DFT results

H2O adsorbed on a full inhibitor layer of butylphosphonic acid (bound by BuPO3H2 + OH* → PC4H10O3* + H2O; 4.5 per nm²) on hydroxylated monoclinic ZrO2(-111), with 4.5 bridging OH per nm² (1.33 nm² cell) was studied in transition-state theory on r2SCAN+rVV10 (remark: this method missed its lab check on layers' densities and losses; the reference surface relaxed to a lower form), where its Arrhenius desorption activation energy of the intact molecule at 250 °C equals 0.32 eV, its log10(ν_des / s⁻¹) for desorption of the intact molecule at 250 °C equals 14.9, its log10 of the first-order rate constant for molecular desorption in s⁻¹ at 150 °C equals 11.0, its log10 of the first-order rate constant for molecular desorption in s⁻¹ at 250 °C equals 11.8, its log10 of the first-order rate constant for molecular desorption in s⁻¹ at 350 °C equals 12.3 and its log10 of the first-order rate constant for molecular desorption in s⁻¹ at 450 °C equals 12.6.